Relaxed structures from a DFT study of these cases:
- a Ga vacancy with added 2 H near the interface of Si3N4 on the polar faces of Al0.25Ga0.75N
- a Ga vacancy near the interface of Si3N4 on the polar faces of Al0.25Ga0.75N

They can include metastable forms and reference structures, such as a clean host or a free molecule. Learned potentials proposed many of the starting structures, and made any amorphous part.

A periodic cell (Al20Ga54H23N146Si50, charge +1), relaxed in r2SCAN:
293
Lattice="11.4786 0 0 -0.4415 11.4701 0 -0.3003 -0.2072 23.7841" pbc="T T T"
H 7.249 10.331 0.011
N 10.194 1.202 0.467
N 0.038 6.631 0.533
N 9.171 4.408 0.674
N 6.983 1.983 0.776
N 3.828 2.715 0.832
N 0.745 3.522 0.834
N 6.084 5.027 0.762
N 2.122 8.9 0.822
N 10.556 9.683 0.802
N 4.297 11.082 0.774
N 1.633 0.422 0.946
N 8.296 7.369 0.906
N 5.234 8.042 0.893
N 3.093 5.802 0.952
N 7.459 10.426 0.994
Ga 8.734 2.501 1.242
Ga 10.13 7.86 1.321
Al 9.241 10.967 1.303
Ga 6.531 0.281 1.425
Ga 3.364 0.895 1.442
Al 0.391 1.686 1.352
Ga 5.685 3.191 1.401
Ga 10.944 4.872 1.398
Ga 7.832 5.572 1.441
Al 4.769 6.273 1.446
Ga 1.778 7.058 1.371
Al 0.831 10.18 1.399
Ga 2.568 4.084 1.459
Ga 6.979 8.633 1.526
Ga 3.896 9.331 1.491
N 8.783 2.517 3.244
N 9.221 10.938 3.219
N 0.358 1.752 3.261
N 10.961 4.841 3.304
N 10.099 7.84 3.275
N 0.857 10.079 3.304
N 6.517 0.21 3.365
N 3.48 0.953 3.382
N 5.656 3.319 3.354
N 2.572 4.059 3.4
N 7.819 5.544 3.358
N 4.816 6.327 3.361
N 1.737 7.111 3.353
N 6.937 8.613 3.43
N 3.891 9.322 3.411
Ga 1.675 0.44 3.93
Ga 10.092 1.244 3.929
Ga 6.993 2.013 3.935
Al 3.038 5.83 3.932
Ga 10.543 9.647 3.918
Ga 3.898 2.752 3.991
Ga 0.799 3.516 3.967
Ga 9.197 4.288 3.951
Al 6.083 5.056 3.972
Ga -0.035 6.606 3.978
Ga 8.323 7.344 3.959
Al 5.209 8.08 4.009
Al 2.132 8.858 3.993
Ga 7.443 10.431 3.953
Ga 4.336 11.142 4.036
N 2.998 5.841 5.849
N 1.685 0.457 5.887
N 10.095 1.234 5.878
N 6.986 1.957 5.903
N 3.891 2.747 5.931
N 0.775 3.54 5.918
N 9.252 4.302 5.899
N 6.102 5.041 5.855
N -0.019 6.552 5.915
N 8.319 7.359 5.883
N 5.184 8.129 5.887
N 2.159 8.847 5.884
N 10.531 9.649 5.864
N 7.408 10.454 5.9
N 4.36 11.128 5.986
Al 6.541 0.21 6.529
Ga 8.762 2.501 6.511
Ga 5.666 3.259 6.534
Ga 2.568 4.051 6.526
Al 10.985 4.807 6.521
Ga 7.872 5.563 6.494
Ga 4.773 6.32 6.518
Al 1.72 7.098 6.49
Ga 10.109 7.863 6.514
Ga 6.972 8.641 6.495
Al 3.88 9.361 6.528
Ga 9.202 10.917 6.482
Ga 3.44 0.958 6.572
Ga 0.384 1.732 6.56
Ga 0.82 10.134 6.588
N 6.539 0.211 8.436
N 11.007 4.775 8.419
N 7.817 5.538 8.429
N 1.735 7.094 8.382
N 10.064 7.751 8.385
N 6.943 8.62 8.443
N 3.932 9.32 8.419
N 9.155 10.956 8.434
N 3.429 1.013 8.535
N 0.424 1.697 8.537
N 8.766 2.494 8.457
N 5.634 3.28 8.494
N 2.617 4.008 8.489
N 4.828 6.31 8.478
N 0.953 10.222 8.488
H 9.858 10.255 8.686
Ga 9.207 4.315 9.016
Al 6.106 5.029 9.046
Ga -0.04 6.625 9.014
Ga 8.324 7.36 9.002
Al 5.224 8.084 9.026
Ga 10.105 1.24 9.115
Ga 6.986 1.995 9.086
Al 3.904 2.76 9.102
Ga 0.849 3.514 9.131
Ga 3.02 5.82 9.087
Ga 2.122 8.873 9.113
Ga 7.411 10.392 9.085
Ga 4.302 11.128 9.054
Al 1.716 0.435 9.178
H 10.722 9.989 10.451
N 9.203 4.321 10.947
N 6.139 5.009 10.945
N -0.007 6.657 10.947
N 8.356 7.396 10.919
N 5.224 8.086 10.919
N 3.915 2.777 11.012
N 2.973 5.847 11.047
N 7.451 10.415 11.049
N 4.272 11.051 11.005
N 1.709 0.464 11.13
N 10.077 1.297 11.061
N 7.047 1.982 11.064
N 0.827 3.501 11.141
N 2.188 8.816 11.1
Ga 10.974 4.88 11.513
N 10.588 9.807 11.454
Ga 6.474 0.165 11.578
Al 8.793 2.59 11.571
Ga 5.688 3.239 11.623
Ga 7.874 5.631 11.568
Ga 4.794 6.276 11.55
Ga 10.11 7.907 11.582
Ga 6.995 8.6 11.561
Al 3.941 9.266 11.597
Ga 3.505 0.981 11.698
Al 0.361 1.714 11.667
Al 1.676 7.083 11.673
Ga 2.61 4.064 11.769
Ga 9.101 11.073 11.835
Ga 1.022 10.142 11.951
H 0.22 1.527 13.246
H 3.844 1.162 13.3
N 6.104 -0.015 13.411
N 8.937 2.949 13.384
N 10.794 5.204 13.448
N 8.073 5.777 13.494
N 5.012 6.109 13.459
N 9.993 7.807 13.489
N 6.982 8.287 13.453
N 1.403 7.15 13.557
N 4.066 8.686 13.563
N 5.584 3.148 13.73
N 2.97 4.275 13.675
N 9.024 0.003 13.822
H 6.559 3.383 13.948
H -0.019 4.533 13.859
Si 9.148 4.569 13.929
N 1.608 9.833 13.855
Si 8.397 7.421 14.006
Si 5.495 7.626 14.047
H 4.27 9.624 13.95
Si -0.213 6.839 14.117
Si 4.588 4.652 14.223
H 0.445 2.662 14.294
Si 2.4 8.336 14.328
Si 5.578 1.327 14.405
H 9.325 10.981 14.375
Si 6.954 11.187 14.489
Si 8.824 1.734 14.571
N 0.548 3.399 15.008
N 7.241 1.386 15.133
Si 2.157 3.922 15.14
Si 0.9 10.603 15.132
N 1.522 0.809 15.377
N 10.671 10.648 15.539
N 9.198 4.328 15.6
N 3.349 2.76 15.721
N 8.468 7.864 15.714
N 4.648 0.47 15.76
N 10.087 1.843 15.772
N 5.692 7.655 15.76
N 6.585 10.18 15.792
N -0.381 6.797 15.871
Si 10.609 3.464 16.03
N 4.723 4.838 15.954
N 2.812 8.042 16.02
Si -0.11 0.812 16.137
Si 3.021 1.179 16.135
H 9.032 5.122 16.204
N 1.954 5.269 16.258
Si 7.038 8.591 16.299
Si 4.55 3.352 16.846
Si 9.806 7.589 16.752
Si 4.379 7.932 16.759
N 1.283 10.026 16.767
Si 5.268 10.875 16.776
H 6.42 2.058 16.918
Si 0.494 5.76 17.012
Si 3.452 5.404 17.061
Si -0.371 10.204 17.163
N 4.24 9.584 17.383
N 11.073 4.214 17.471
Si 2.506 9.165 17.465
N 5.692 2.355 17.577
H 6.813 6.046 17.69
N 2.592 1.358 17.784
N 10.297 8.919 17.8
N -0.146 0.324 17.865
N 9.401 6.438 17.946
N 6.85 0.123 18.033
N 4.064 6.705 17.961
N 7.081 8.769 18.012
N 3.494 4.005 18.052
H 1.99 0.638 18.159
N 0.606 6.751 18.449
H 8.741 2.143 18.511
Si 7.929 5.994 18.648
Si 7.37 10.362 18.739
Si 2.67 2.732 18.796
Si 10.06 3.888 18.91
Si 5.913 1.275 19.016
N 9.64 2.209 18.982
N 8.356 4.431 19.198
Si 10.567 6.516 19.232
N 2.111 8.847 19.196
Si 10.357 0.688 19.281
N 8.976 10.675 19.362
Si 10.107 9.3 19.502
Si 6.502 8.128 19.577
Si 4.278 6.282 19.685
N 4.978 -0.065 19.812
N 1.3 3.028 19.825
Si 1.606 7.268 19.802
N 10.935 4.98 19.934
N 3.818 2.301 19.971
N 5.424 4.904 20.014
N 2.567 5.859 20.13
N 7.499 6.863 20.103
N 4.894 7.926 20.132
N 6.4 2.48 20.227
N 9.898 7.774 20.178
N 6.639 9.757 20.177
Si 7.113 4.047 20.296
N 2.14 0.321 20.357
Si 1.716 10.066 20.437
Si 1.13 4.655 20.473
N -0.029 9.889 20.456
Si 3.772 0.742 20.65
Si 4.894 3.373 20.612
Si 4.782 9.738 20.663
Si 1.123 1.594 20.908
N 10.984 0.935 20.998
H -0.389 10.703 20.972
Si 8.693 7.374 21.329
N 0.704 7.368 21.415
H 0.168 8.236 21.379
N 3.134 9.881 21.532
Si 7.26 10.098 21.776
N 8.362 0.288 22.01
N 7.344 4.323 22.033
N 0.778 4.829 22.185
N 9.547 6.027 22.212
N 8.206 8.75 22.176
H 7.558 0.831 22.349
N 4.069 0.945 22.328
N 4.501 3.65 22.265
N 5.528 10.151 22.264
Si 9.801 1.258 22.375
N 1.662 2.291 22.397
N 10.106 3.038 22.371
H 5.465 6.14 22.388
Si -0.165 6.241 22.503
Si 8.954 4.405 22.688
Si 5.762 4.752 22.796
Si 4.047 10.831 22.812
Si 3.421 2.413 22.898
Si 0.363 3.349 22.895
H 1.901 8.67 23.585
H 10.196 9.45 23.562
H 7.936 7.317 23.679
H 4.96 7.895 23.656

A periodic cell (Al20Ga54H23N146Si50, charge +1), relaxed in r2SCAN:
293
Lattice="11.4786 0 0 -0.4415 11.4701 0 -0.3003 -0.2072 23.7841" pbc="T T T"
H 7.252 10.323 0.011
N 10.196 1.2 0.465
N 0.04 6.629 0.535
N 9.172 4.405 0.674
N 6.987 1.979 0.786
N 3.83 2.715 0.832
N 0.748 3.521 0.833
N 6.086 5.024 0.763
N 2.125 8.897 0.824
N 10.559 9.679 0.803
N 4.301 11.081 0.774
N 1.636 0.419 0.941
N 8.298 7.366 0.909
N 5.237 8.041 0.895
N 3.095 5.8 0.952
N 7.462 10.422 0.993
Ga 8.741 2.497 1.242
Ga 10.133 7.858 1.324
Al 9.245 10.964 1.302
Ga 6.533 0.274 1.427
Ga 3.364 0.893 1.441
Al 0.396 1.682 1.351
Ga 5.685 3.189 1.403
Ga 10.947 4.869 1.397
Ga 7.834 5.568 1.441
Al 4.771 6.271 1.446
Ga 1.781 7.056 1.369
Al 0.834 10.18 1.399
Ga 2.571 4.083 1.46
Ga 6.981 8.631 1.529
Ga 3.899 9.33 1.491
N 8.787 2.509 3.244
N 9.225 10.934 3.216
N 0.359 1.75 3.258
N 10.962 4.836 3.303
N 10.1 7.837 3.28
N 0.859 10.076 3.304
N 6.524 0.205 3.368
N 3.486 0.951 3.38
N 5.66 3.314 3.355
N 2.575 4.056 3.4
N 7.82 5.537 3.359
N 4.818 6.324 3.362
N 1.739 7.108 3.355
N 6.94 8.61 3.433
N 3.893 9.32 3.411
Ga 1.68 0.441 3.926
Ga 10.097 1.234 3.936
Ga 6.997 2.008 3.938
Ga 9.199 4.28 3.949
Al 3.04 5.827 3.93
Ga 10.545 9.649 3.918
Ga 3.901 2.748 3.992
Ga 0.802 3.51 3.966
Al 6.084 5.051 3.971
Ga -0.031 6.599 3.973
Ga 8.32 7.337 3.956
Al 5.211 8.078 4.009
Al 2.133 8.857 3.991
Ga 7.455 10.428 3.961
Ga 4.341 11.14 4.038
N 2.998 5.84 5.849
N 1.689 0.458 5.883
N 10.101 1.224 5.879
N 6.989 1.951 5.905
N 3.893 2.745 5.931
N 0.777 3.537 5.918
N 9.252 4.293 5.898
N 6.102 5.036 5.855
N -0.024 6.544 5.918
N 8.319 7.348 5.886
N 5.186 8.126 5.888
N 2.16 8.844 5.883
N 10.535 9.642 5.866
N 7.419 10.447 5.904
N 4.366 11.126 5.987
Al 6.551 0.203 6.535
Ga 8.769 2.486 6.517
Ga 5.669 3.252 6.534
Ga 2.569 4.047 6.524
Al 10.985 4.794 6.514
Ga 7.87 5.548 6.487
Ga 4.774 6.318 6.516
Al 1.721 7.096 6.486
Ga 10.106 7.852 6.453
Ga 6.973 8.642 6.495
Al 3.882 9.362 6.527
Ga 3.444 0.956 6.571
Ga 0.384 1.728 6.561
Ga 0.822 10.141 6.579
Ga 9.217 10.907 6.554
N 6.529 0.21 8.442
N 10.998 4.792 8.414
N 7.825 5.548 8.427
N 1.733 7.097 8.38
N 10.072 7.796 8.384
N 6.941 8.624 8.443
N 3.928 9.322 8.418
N 9.141 10.978 8.446
N 3.429 1.016 8.534
N 0.421 1.706 8.536
N 8.765 2.507 8.46
N 5.636 3.283 8.494
N 2.614 4.011 8.488
N 4.83 6.313 8.478
N 0.961 10.225 8.48
H 10.289 8.756 8.668
Ga 9.206 4.311 9.022
Al 6.109 5.029 9.045
Ga -0.017 6.592 9.019
Ga 8.285 7.351 9.005
Al 5.222 8.09 9.028
Ga 10.101 1.199 9.112
Ga 6.99 1.99 9.085
Al 3.903 2.763 9.101
Ga 0.844 3.513 9.127
Ga 3.025 5.819 9.086
Ga 2.127 8.873 9.117
Ga 7.455 10.403 9.087
Ga 4.3 11.131 9.058
Al 1.709 0.441 9.172
H 10.668 10.037 10.436
N 6.139 5.014 10.944
N -0.014 6.667 10.943
N 8.359 7.402 10.914
N 5.221 8.09 10.919
N 3.911 2.781 11.01
N 9.2 4.328 10.95
N 2.969 5.851 11.045
N 4.265 11.054 11.008
N 1.702 0.469 11.122
N 10.074 1.306 11.066
N 7.045 1.985 11.064
N 0.822 3.51 11.137
N 2.185 8.818 11.099
N 7.442 10.418 11.058
N 10.578 9.816 11.438
Ga 10.97 4.883 11.518
Ga 6.468 0.169 11.578
Al 8.791 2.592 11.571
Ga 5.686 3.241 11.621
Ga 7.872 5.636 11.572
Ga 4.792 6.279 11.55
Ga 10.106 7.919 11.595
Ga 6.991 8.608 11.563
Al 3.938 9.27 11.6
Ga 3.497 0.984 11.698
Al 0.355 1.72 11.663
Al 1.674 7.087 11.674
Ga 2.607 4.067 11.768
Ga 9.093 11.082 11.831
Ga 1.011 10.149 11.94
H 0.228 1.539 13.244
H 3.824 1.162 13.298
N 6.101 -0.008 13.413
N 8.934 2.954 13.386
N 10.792 5.21 13.449
N 8.071 5.781 13.495
N 5.008 6.113 13.458
N 9.992 7.816 13.494
N 6.981 8.287 13.452
N 1.4 7.154 13.556
N 4.064 8.691 13.562
N 5.581 3.152 13.728
N 2.967 4.279 13.673
N 9.02 0.01 13.824
N 1.601 9.837 13.848
H 6.556 3.389 13.947
H -0.021 4.538 13.862
Si 9.145 4.573 13.93
H 4.268 9.629 13.95
Si 8.396 7.424 14.009
Si 5.492 7.628 14.046
Si -0.215 6.844 14.119
Si 4.584 4.656 14.221
H 0.443 2.666 14.293
Si 2.397 8.342 14.325
Si 5.579 1.334 14.409
H 9.322 10.986 14.374
Si 6.951 11.192 14.49
Si 8.822 1.738 14.572
N 0.546 3.403 15.007
N 7.239 1.392 15.137
Si 2.156 3.924 15.138
Si 0.896 10.606 15.128
N 1.52 0.811 15.377
N 10.668 10.651 15.538
N 9.197 4.333 15.601
N 3.348 2.761 15.719
N 8.466 7.866 15.716
N 4.647 0.473 15.761
N 10.086 1.847 15.773
N 5.69 7.658 15.759
N 6.583 10.182 15.791
N -0.382 6.8 15.872
Si 10.608 3.468 16.03
N 4.721 4.84 15.952
N 2.811 8.046 16.018
Si -0.112 0.815 16.137
Si 3.018 1.181 16.134
H 9.032 5.126 16.207
N 1.953 5.272 16.256
Si 7.036 8.594 16.299
Si 4.547 3.354 16.844
Si 9.804 7.592 16.753
Si 4.377 7.934 16.757
N 1.281 10.027 16.764
Si 5.266 10.877 16.776
H 6.419 2.061 16.918
Si 0.493 5.762 17.012
Si 3.45 5.405 17.061
Si -0.372 10.206 17.161
N 4.238 9.586 17.381
N 11.073 4.216 17.471
Si 2.504 9.168 17.464
N 5.69 2.357 17.576
H 6.813 6.048 17.691
N 2.59 1.36 17.784
N 10.296 8.921 17.8
N -0.147 0.325 17.865
N 9.4 6.439 17.946
N 6.849 0.125 18.032
N 4.062 6.707 17.96
N 7.08 8.771 18.011
N 3.493 4.007 18.052
H 1.987 0.642 18.159
N 0.606 6.752 18.449
H 8.744 2.143 18.507
Si 7.929 5.995 18.648
Si 7.369 10.364 18.738
Si 2.669 2.734 18.796
Si 10.061 3.889 18.911
Si 5.911 1.276 19.015
N 9.641 2.21 18.983
N 8.357 4.432 19.197
Si 10.567 6.517 19.232
N 2.11 8.849 19.195
Si 10.358 0.69 19.281
N 8.975 10.676 19.362
Si 10.106 9.302 19.502
Si 6.503 8.13 19.576
Si 4.278 6.283 19.684
N 4.977 -0.064 19.811
N 1.3 3.03 19.825
Si 1.606 7.269 19.801
N 10.935 4.981 19.934
N 3.819 2.302 19.97
N 5.424 4.906 20.014
N 2.567 5.861 20.13
N 7.5 6.865 20.103
N 4.895 7.927 20.13
N 6.4 2.481 20.225
N 9.898 7.775 20.178
N 6.639 9.758 20.176
Si 7.114 4.047 20.295
N 2.14 0.322 20.356
Si 1.716 10.067 20.437
Si 1.13 4.655 20.473
N -0.029 9.89 20.456
Si 3.773 0.743 20.65
Si 4.894 3.374 20.611
Si 4.781 9.738 20.663
Si 1.123 1.595 20.909
N 10.985 0.935 20.997
H -0.39 10.703 20.973
Si 8.693 7.375 21.33
N 0.702 7.369 21.415
H 0.167 8.237 21.379
N 3.135 9.881 21.531
Si 7.26 10.099 21.775
N 8.363 0.289 22.009
N 7.346 4.321 22.032
N 0.778 4.83 22.185
N 9.546 6.028 22.213
N 8.206 8.751 22.176
H 7.558 0.834 22.342
N 4.071 0.945 22.327
N 4.503 3.65 22.265
N 5.528 10.151 22.262
Si 9.803 1.258 22.374
N 1.665 2.293 22.396
N 10.108 3.038 22.372
H 5.47 6.14 22.39
Si -0.164 6.241 22.504
Si 8.956 4.404 22.688
Si 5.763 4.751 22.797
Si 4.047 10.831 22.812
Si 3.421 2.413 22.898
Si 0.367 3.349 22.895
H 1.904 8.668 23.587
H 10.201 9.445 23.563
H 7.939 7.314 23.683
H 4.964 7.893 23.658

A periodic cell (Al20Ga54H23N146Si50, charge +1), relaxed in r2SCAN:
293
Lattice="11.4786 0 0 -0.4415 11.4701 0 -0.3003 -0.2072 23.7841" pbc="T T T"
H 7.253 10.328 0.017
N 10.195 1.204 0.472
N 0.039 6.633 0.539
N 9.172 4.41 0.679
N 6.986 1.984 0.777
N 3.829 2.719 0.837
N 0.746 3.525 0.84
N 6.086 5.029 0.767
N 2.124 8.901 0.83
N 10.559 9.684 0.811
N 4.3 11.085 0.778
N 8.298 7.371 0.911
N 5.237 8.043 0.898
N 1.634 0.422 0.954
N 3.094 5.805 0.961
N 7.462 10.427 0.999
Ga 8.735 2.502 1.246
Ga 10.132 7.861 1.327
Al 9.244 10.969 1.308
Ga 6.534 0.283 1.427
Ga 3.365 0.898 1.444
Al 0.394 1.686 1.357
Ga 5.688 3.192 1.403
Ga 10.945 4.874 1.404
Ga 7.834 5.574 1.446
Ga 1.779 7.059 1.375
Al 0.834 10.183 1.408
Ga 2.57 4.086 1.464
Al 4.771 6.274 1.451
Ga 6.982 8.634 1.532
Ga 3.901 9.333 1.492
N 8.786 2.517 3.25
N 9.223 10.938 3.225
N 0.357 1.756 3.267
N 10.962 4.844 3.31
N 10.101 7.841 3.282
N 0.86 10.078 3.316
N 6.521 0.212 3.369
N 3.486 0.957 3.384
N 5.659 3.321 3.357
N 2.574 4.059 3.405
N 7.821 5.545 3.364
N 4.819 6.328 3.366
N 1.738 7.111 3.361
N 6.941 8.613 3.437
N 3.896 9.322 3.413
Ga 1.681 0.447 3.922
Ga 10.093 1.243 3.937
Ga 6.996 2.015 3.938
Al 3.04 5.829 3.934
Ga 10.542 9.646 3.922
Ga 3.902 2.755 3.993
Ga 0.799 3.519 3.971
Ga 9.198 4.288 3.956
Al 6.086 5.057 3.976
Ga -0.036 6.608 3.989
Ga 8.327 7.344 3.969
Al 5.214 8.079 4.011
Al 2.14 8.856 3.989
Ga 7.447 10.432 3.958
Ga 4.341 11.144 4.035
N 1.692 0.459 5.89
N 10.095 1.229 5.887
N 6.987 1.959 5.907
N 3.893 2.749 5.934
N 0.775 3.538 5.924
N 9.252 4.301 5.904
N 6.103 5.042 5.859
N 2.999 5.841 5.853
N -0.02 6.553 5.926
N 8.324 7.36 5.893
N 5.188 8.127 5.89
N 2.168 8.848 5.887
N 10.535 9.649 5.874
N 7.411 10.455 5.907
N 4.364 11.129 5.986
Al 6.543 0.213 6.53
Ga 8.763 2.501 6.517
Ga 5.669 3.26 6.538
Ga 2.568 4.05 6.528
Al 10.985 4.805 6.527
Ga 7.873 5.563 6.502
Ga 4.774 6.319 6.521
Al 1.72 7.093 6.493
Ga 10.107 7.864 6.545
Ga 6.977 8.641 6.5
Al 3.895 9.362 6.524
Ga 0.832 10.137 6.516
Ga 9.203 10.912 6.499
Ga 3.45 0.963 6.567
Ga 0.382 1.732 6.562
N 6.525 0.22 8.437
N 11.004 4.773 8.423
N 7.814 5.538 8.435
N 1.734 7.093 8.385
N 10.08 7.816 8.423
N 6.942 8.623 8.446
N 3.935 9.327 8.417
N 9.13 10.963 8.449
N 3.417 0.999 8.535
N 0.418 1.686 8.538
N 8.763 2.493 8.462
N 5.628 3.279 8.499
N 2.613 4.001 8.492
N 4.825 6.312 8.483
N 0.941 10.199 8.49
H 0.054 9.812 8.821
H 9.741 10.22 8.791
Ga 9.203 4.316 9.02
Al 6.106 5.03 9.049
Ga -0.057 6.628 9.013
Ga 8.341 7.366 8.996
Al 5.23 8.084 9.03
Ga 10.096 1.238 9.131
Ga 6.983 1.999 9.093
Al 3.899 2.754 9.105
Ga 0.841 3.513 9.133
Ga 3.019 5.811 9.091
Ga 2.189 8.832 9.129
Ga 7.385 10.4 9.094
Ga 4.306 11.135 9.067
Al 1.72 0.465 9.196
N -0.009 6.657 10.947
N 8.347 7.397 10.917
N 5.215 8.092 10.922
N 3.907 2.772 11.014
N 9.199 4.32 10.954
N 6.136 5.009 10.95
N 4.27 11.054 11.014
N 1.699 0.465 11.12
N 10.072 1.301 11.069
N 7.042 1.985 11.07
N 0.823 3.501 11.141
N 2.971 5.849 11.052
N 2.179 8.822 11.099
N 7.445 10.421 11.053
Ga 10.973 4.883 11.509
Ga 10.11 7.942 11.533
Ga 6.476 0.169 11.591
Al 8.789 2.586 11.581
Ga 5.679 3.238 11.625
Ga 7.875 5.637 11.556
Ga 4.794 6.279 11.553
Ga 6.993 8.607 11.556
Al 3.932 9.273 11.611
N 10.565 9.793 11.617
Ga 3.492 0.974 11.712
Al 0.354 1.713 11.669
Al 1.67 7.086 11.673
Ga 2.606 4.064 11.772
Ga 9.14 11.039 11.814
Ga 0.948 10.135 11.933
H 3.8 1.155 13.304
H 0.228 1.54 13.251
N 6.093 -0.002 13.424
N 8.924 2.956 13.395
N 10.802 5.193 13.45
N 8.085 5.791 13.496
N 5.03 6.107 13.463
N 9.979 7.738 13.459
N 6.975 8.297 13.454
N 1.403 7.158 13.561
N 4.066 8.686 13.568
N 5.574 3.15 13.734
N 2.964 4.292 13.678
N 9.006 0.024 13.836
H 6.551 3.381 13.948
H -0.015 4.513 13.856
Si 9.156 4.569 13.936
N 1.625 9.842 13.86
Si 8.377 7.438 14.015
H 4.269 9.623 13.957
Si -0.199 6.818 14.121
Si 5.492 7.631 14.052
Si 4.582 4.655 14.229
H 0.447 2.657 14.305
Si 2.399 8.349 14.334
Si 5.576 1.339 14.425
H 9.314 10.992 14.364
Si 6.947 11.198 14.5
Si 8.818 1.734 14.58
N 0.548 3.398 15.015
N 7.23 1.399 15.147
Si 2.158 3.924 15.143
Si 0.902 10.605 15.131
N 1.516 0.813 15.38
N 10.672 10.645 15.542
N 9.202 4.338 15.606
N 3.349 2.762 15.72
N 8.471 7.887 15.713
N 4.643 0.475 15.77
N 10.083 1.847 15.779
N 5.694 7.659 15.766
N 6.576 10.187 15.798
N -0.383 6.798 15.873
Si 10.609 3.465 16.038
N 4.718 4.842 15.958
N 2.815 8.044 16.025
Si -0.115 0.81 16.138
Si 3.013 1.184 16.142
H 9.043 5.132 16.212
N 1.951 5.274 16.26
Si 7.035 8.603 16.306
Si 9.806 7.597 16.756
Si 4.38 7.933 16.765
N 1.286 10.032 16.773
Si 5.264 10.881 16.786
H 6.414 2.063 16.925
Si 4.543 3.355 16.852
Si 0.492 5.76 17.019
Si 3.448 5.407 17.067
Si -0.367 10.207 17.167
N 4.239 9.586 17.389
N 11.072 4.217 17.478
Si 2.506 9.168 17.472
N 5.687 2.361 17.584
H 6.812 6.049 17.693
N 2.586 1.365 17.789
N 10.301 8.921 17.805
N -0.15 0.325 17.867
N 9.398 6.443 17.945
N 6.848 0.128 18.04
N 4.063 6.708 17.966
N 7.081 8.774 18.017
N 3.488 4.01 18.057
H 1.992 0.641 18.169
H 8.738 2.146 18.521
N 0.605 6.753 18.453
Si 7.926 5.997 18.652
Si 7.368 10.367 18.745
Si 2.667 2.737 18.802
Si 10.059 3.89 18.918
Si 5.91 1.281 19.022
N 9.64 2.212 18.987
N 8.356 4.435 19.202
Si 10.563 6.521 19.234
N 2.109 8.849 19.202
Si 10.357 0.691 19.286
N 8.975 10.677 19.367
Si 10.106 9.303 19.508
Si 6.502 8.132 19.583
Si 4.278 6.284 19.691
N 4.975 -0.062 19.816
N 1.298 3.033 19.833
Si 1.605 7.272 19.809
N 10.934 4.985 19.938
N 3.818 2.304 19.975
N 5.424 4.907 20.019
N 2.566 5.863 20.136
N 7.498 6.866 20.107
N 4.894 7.93 20.136
N 6.4 2.484 20.233
N 9.897 7.777 20.18
N 6.638 9.761 20.182
Si 7.112 4.051 20.301
N 2.139 0.325 20.363
Si 1.716 10.069 20.443
Si 1.131 4.659 20.48
N -0.029 9.892 20.46
Si 4.894 3.376 20.616
Si 3.771 0.745 20.655
Si 4.78 9.741 20.669
Si 1.122 1.597 20.915
N 10.984 0.938 21.003
H -0.39 10.707 20.976
Si 8.692 7.378 21.333
N 0.703 7.372 21.421
H 0.165 8.239 21.383
N 3.134 9.883 21.537
Si 7.259 10.101 21.781
N 8.362 0.29 22.016
N 7.345 4.327 22.038
N 0.777 4.833 22.191
N 9.547 6.03 22.216
N 8.205 8.752 22.18
N 4.069 0.948 22.332
N 4.501 3.655 22.27
N 5.528 10.154 22.268
H 7.559 0.834 22.357
Si 9.802 1.26 22.38
N 1.662 2.295 22.402
N 10.107 3.041 22.376
H 5.469 6.144 22.394
Si -0.165 6.245 22.509
Si 8.955 4.407 22.693
Si 5.762 4.755 22.801
Si 4.047 10.835 22.817
Si 3.421 2.417 22.902
Si 0.365 3.352 22.901
H 1.9 8.673 23.593
H 10.204 9.452 23.571
H 7.939 7.319 23.685
H 4.965 7.894 23.662
